Calculations on silicon on the phosphorus site (site 1 of 2) in MnAgPO₄ (P-1, no. 2) (substituted fraction x = 1/4) with HSEsol yield a computed maximum gap around the Fermi energy of 2.062 eV, a computed E_LUMO − E_HOMO of 0.140 eV, a net spin magnetisation per cell of 19 Bohr magnetons and a largest atomic spin magnetic moment of 4.535 Bohr magnetons.
Calculations on GeSi₅ (Imm2, no. 44) with hybrid DFT (HSE06) yield a computed min. direct gap of 1.675 eV.
Calculations on TiZrHfGeO₈ (P222, no. 16) with DFT (PBEsol) (remark: doubtful: the cell and its end members may not have kept one structure) yield a mixing enthalpy with respect to P422 HfZrTi₂O₈ and P422 HfZrGe₂O₈ of -16.37 meV atom⁻¹.
With DFT (PBE), we obtain for a neutral barium vacancy defect in TiBa₂O₄ (I4/mmm, no. 139) (35-atom simulation cell, with respect to the elemental phases) a defect formation enthalpy ΔHf of 7.34 eV.
With DFT (PBE), we obtain for the (010) surface of TaWO4 (Cmmm) (7.1 Å film) (remark: doubtful) an electronic density of states near the Fermi level (within about 0.2 eV) of 0.408 states/eV per atom.
With PBEsol+D3(BJ), we obtain for a 2D sheet of BiSbSeTe₂ (R3m, no. 160) (3L) (remark: doubtful) an ionization potential (IP) of 4.82 eV.
With MACE-MPA-0 (machine-learned potential), we obtain for gallium on the zinc site (site 1 of 2) in 4H-ZnS (P6₃mc, no. 186) (substituted fraction x = 1/16) a ΔE_sub of 0.45 eV.
Calculations on aluminum on the cadmium site (site 2 of 4) in Cd₄SeTe₃ (Pm, no. 6) (substituted fraction x = 1/16) with DFT (PBEsol) yield a computed maximum gap around the Fermi energy of 0.349 eV and a computed E_LUMO − E_HOMO of 0.000 eV.
Calculations on the (111) surface plane of PdK₂Cl₆ (Fm-3m, no. 225) (film thickness 23.0 Å) with DFT (LDA) yield an electron affinity of 5.93 eV.
With rev-vdW-DF2, we obtain for Ga₂S₂Se (Cc, no. 9) a computed min. direct gap of 0.972 eV.
Calculations on W₂ZnMgO₈ (P2, no. 3) with HSE06@PBE yield a computed maximum gap around the Fermi energy of 4.922 eV and a computed E_LUMO − E_HOMO of 4.922 eV.
Calculations on a neutral nickel-on-palladium antisite (site 3 of 3) in Ni₃Pd₃Rb₄S₈ (C2, no. 5) (36-atom simulation cell, with respect to the elemental phases) with PET-OMat-S (machine-learned potential) yield a defect formation enthalpy ΔHf of 0.04 eV.
Calculations on HfAl₄ZnN₆ (Cm, no. 8) with DFT (PBEsol) yield a G_Hill of 86.97 GPa and a Young's modulus (Voigt–Reuss–Hill average) of 225.5 GPa.
Calculations on Ti3GeO8 (Imm2) with MACE-MPA-0 (machine-learned potential) (remark: doubtful: the cell and its end members may not have kept one structure) yield a mixing enthalpy with respect to I4/mmm TiO₂ and I4/mmm GeO₂ of 14.52 meV atom⁻¹.
Calculations on the (100) surface plane of stishovite (SiO₂) (P4₂/mnm, no. 136) (film thickness 8.4 Å) with HSE06@PBE yield an electron affinity of 3.51 eV. Experimentally, SiO2 (phase not stated) has an electron affinity of 0.9 eV.
With HSE06@PBE, we obtain for the (0001) surface plane of SnO₂ (P3₂21, no. 154) (film thickness 10.4 Å) an electron affinity of 5.36 eV. Experimentally, SnO2 (P42/mnm) has an electron affinity of 4.9 eV.